crystal & space group & functional & ΔE$_{f}$ [eV atom⁻¹] & experimental value \\
\hline
Sn$_{4}$NaK$_{3}$S$_{6}$ & Cm, #8 & r2SCAN+rVV10 & -0.9 & - \\
In$_{2}$Ca$_{4}$O & I4$_{1}$/amd, #141 & DFT-r2SCAN & -1.3 & - \\
Si$_{29}$C$_{31}$ & Cm, #8 & DFT-r2SCAN & -0.2 & - \\
rhombohedral elemental antimony & - & r2SCAN+rVV10 & 0.0 & Sb (amorphous, IV explosive): formation enthalpy 2.54 kcal/mol (298 K) \\
ordered Hg$_{0.25}$Zn$_{0.75}$Se & I$\bar{4}$2m, #121 & DFT-r2SCAN & -0.7 & - \\
Ta$_{3}$Ge & Pnma, #62 & DFT-r2SCAN & -0.2 & - \\
MoNb$_{2}$TiB$_{4}$C$_{2}$ & R3m, #160 & DFT-PBEsol & -0.7 & - \\
SnPbSe$_{2}$ & P2$_{1}$/c, #14 & r2SCAN+rVV10 & -0.6 & - \\
In$_{2}$ZnAg$_{2}$S$_{5}$ & Cm, #8 & DFT-r2SCAN & -0.6 & - \\
MgBiY$_{3}$Se$_{3}$ & Pm$\bar{3}$m, #221 & DFT-PBEsol & -1.4 & - \\
SnGe$_{2}$I$_{6}$ & R$\bar{3}$, #148 & r2SCAN+rVV10 & -0.4 & - \\
Si$_{3}$B$_{4}$O$_{12}$ & F$\bar{4}$3c, #219 & r2SCAN+rVV10 & -2.7 & - \\